Computed values

rev-vdW-DF2 predicts that a two-dimensional crystal of S₆Sn₂Ti (space group R-3, no. 148) (1-layer-thick film) has an ionisation energy of 6.87 eV.
HSE06+D3(BJ) predicts that a calcium-on-tellurium substitution (6-fold site) in rhombohedral arsenic(III) telluride (substituted fraction x = 1/21) (remark: doubtful: it includes the strain energy of another functional's geometry) has an energy of substitution of -1.06 eV.
r2SCAN predicts that Pd₂Sc₃Zn(110) surface (space group P4/mmm, no. 123) (film thickness 7.0 Å) has a mean nearest-neighbor separation of 2.774 Å, a slab thickness between the outermost nuclei of 4.736 Å and a minimum atomic pair distance r_min of 2.654 Å.
PBEsol+DMFT predicts that In substituting for Al in gamma′-Ni3Al (space group Pm-3m) (25% In) has a largest screened d-shell local moment in the paramagnetic phase of 0.157 μB and an instantaneous d-shell moment (maximum over sites) of 0.999 μB.
LDA predicts that a zirconium-on-ruthenium substitution in B₃Ru₂ (space group P6₃/mmc, no. 194) (substituted fraction x = 1/16) (remark: doubtful: it includes the strain energy of another functional's geometry) has an energy of substitution of 1.08 eV.
rev-vdW-DF2 predicts that a neutral Mo-on-S antisite (site 2 of 4) in ZrTaMo2S8 (space group P-6m2) (36-atom cell, from the pure elements) has a defect formation enthalpy ΔH_f of 3.71 eV.
r2SCAN predicts that LuO₈ScTa₂ (space group P2, no. 3) has a cell parameter a of 4.919 Å, a unit-cell edge length b of 5.714 Å and a length of lattice vector c of 5.180 Å.
rev-vdW-DF2 gives Ga₂Mg₂S₅ (space group C2/m, no. 12) a reciprocal of the direction-averaged inverse hole effective mass of 0.780 mₑ.
HSE06 predicts that a neutral copper-on-zirconium antisite in CuMoTiZr (space group F-43m, no. 216) (periodic cell with 32 atoms) has a density of electronic states g(E) within roughly 0.4 eV on either side of the Fermi level of 0.559 states/eV per atom.
PBEsol predicts that CsH₅K₄(010) surface (space group C2/m, no. 12) (film thickness 8.1 Å) has an E_vac − E_CBM of 0.85 eV.
SevenNet-0 (machine-learned potential) predicts that Co₁₀CrW (space group Cm, no. 8) has a volume of 11.2 Å³/atom.
HSE06+D3(BJ) predicts that Sb substituting for P in TiP2O6F2 (space group P-3) (1 in 6) has a calculated max. energy gap near E_F of 4.790 eV and a calculated energy of the lowest unoccupied state relative to the highest occupied state of 4.790 eV.